Computed values

1. NbZrC₂(10-11) (space group R-3m), outermost layer half a plane of Zr, subsurface C: r²SCAN mean in-plane tensile surface stress 0.6 N/m
2. Cu₅Ba₁₀O₁₇(010) (space group P-1), outermost layer half a plane of Cu, subsurface O, Ba and O: r²SCAN mean in-plane tensile surface stress 0.3 N/m
3. NiAs-type FeSb(0001) (space group P6₃/mmc), outermost layer half a plane of Fe, subsurface Sb: r²SCAN mean in-plane tensile surface stress 0.8 N/m
4. Fe₂La₂I(0001) (space group P6₃/mmc), outermost layer half a plane of I, subsurface La: r2SCAN+rVV10 mean in-plane tensile surface stress 0.1 N/m
5. BaIn (space group Cmcm), (010) surface, ending in Ba over Ba and 2 In: r²SCAN mean in-plane tensile surface stress 0.6 N/m
6. Al₂Pt₃Sr(11-21) (space group P6/mmm), outermost layer half a plane of Pt, subsurface SrPt₂Al₂: r²SCAN mean in-plane tensile surface stress 1.5 N/m
7. YSe₂(100) (space group P2₁/c), outermost layer Se, subsurface Y: r²SCAN mean in-plane tensile surface stress 2.3 N/m
8. Ru₃Ba₂O₉(100) (space group I23), outermost layer half a plane of Ba, subsurface half a plane of O, half a plane of O, half a plane of Ba and RuO₃: r²SCAN mean in-plane tensile surface stress 0.7 N/m
9. KYGeS4 (space group P21), (001) surface, ending in K over S: r2SCAN+rVV10 mean in-plane tensile surface stress 0.1 N/m
10. IrLaBa₃O₆(11-20) (space group R-3c), outermost layer 2 Ba, subsurface 2 O: r²SCAN mean in-plane tensile surface stress 0.9 N/m
11. YbRbO₂(10-11) (space group R-3m), outermost layer half a plane of Rb, subsurface O: r²SCAN mean in-plane tensile surface stress 0.5 N/m
12. Y2PdGa (space group P21/m), (001) surface, ending in Y over Ga: r²SCAN mean in-plane tensile surface stress 1.9 N/m
13. Zr2CuSi4 (space group Cmcm), (110) surface, ending in Zr over Si, Si and Cu: r²SCAN mean in-plane tensile surface stress 0.8 N/m
14. AlTi₂C MAX phase(10-11) (space group P6₃/mmc), outermost layer half a plane of C, subsurface Al: r²SCAN mean in-plane tensile surface stress 0.8 N/m
15. CaMgOS (space group Pca21), (100) surface, ending in Mg over O: r²SCAN mean in-plane tensile surface stress 0.2 N/m
16. L12 SnPt₃(110), outermost layer half a plane of PtSn, subsurface 2 Pt: r²SCAN mean in-plane tensile surface stress 2.4 N/m
17. cubic Laves phase Al₂Tb(110), outermost layer half a plane of Al, subsurface TbAl: r²SCAN mean in-plane tensile surface stress 0.8 N/m
18. Ba2Mn2As2O (space group C2/m), (111) surface, ending in Mn over Ba: r²SCAN mean in-plane tensile surface stress 0.6 N/m
19. Rh₂PrGe₂(103) (space group I4/mmm), outermost layer Rh, subsurface Ge: r²SCAN mean in-plane tensile surface stress -0.3 N/m
20. MoPt2-type Pt₂V(110), outermost layer Pt2V, subsurface Pt2V: r²SCAN mean in-plane tensile surface stress 2.3 N/m
21. Ca₃B₂O₆(10-11) (space group R-3c), outermost layer O, subsurface CaBO: r²SCAN mean in-plane tensile surface stress 0.1 N/m
22. thenardite (Na2SO4) (space group Fddd), (111) surface, ending in Na over O: r²SCAN mean in-plane tensile surface stress 0.2 N/m
23. CaGe(010) (space group Cmcm), outermost layer Ca, subsurface Ge: r²SCAN mean in-plane tensile surface stress 0.7 N/m
24. L21 InNi₂Sc(110), outermost layer InNi2Sc, subsurface InNi2Sc: r²SCAN mean in-plane tensile surface stress 2.0 N/m
25. SnRhY(10-10) (space group P-62m), outermost layer half a plane of SnRhY, subsurface Sn: r²SCAN mean in-plane tensile surface stress 1.0 N/m
26. AgCu₇(001) (space group Pmmm), outermost layer half a plane of Ag, subsurface Cu: r²SCAN mean in-plane tensile surface stress 1.8 N/m
27. Y₂O₄(001) (space group C2/m), outermost layer O, subsurface Y: r²SCAN mean in-plane tensile surface stress 3.9 N/m
28. InTe (space group Fm-3m), (100) surface, ending in InTe over InTe: r2SCAN+rVV10 mean in-plane tensile surface stress 1.7 N/m
29. RbSbBrF₃(010) (space group P-1), outermost layer F, subsurface Rb: r²SCAN mean in-plane tensile surface stress 0.1 N/m
30. Bi₃Zn₂Ca₂(010) (space group C2/m), outermost layer Bi3Zn2Ca2, subsurface Bi3Zn2Ca2: r2SCAN+rVV10 mean in-plane tensile surface stress 0.5 N/m
31. Fe₅B₃(001) (space group I4/mcm), outermost layer half a plane of B, subsurface 2 Fe: r²SCAN mean in-plane tensile surface stress 0.9 N/m
32. ZnLa₃O(110) (space group Imma), outermost layer half a plane of O, subsurface La: r2SCAN+rVV10 mean in-plane tensile surface stress 0.5 N/m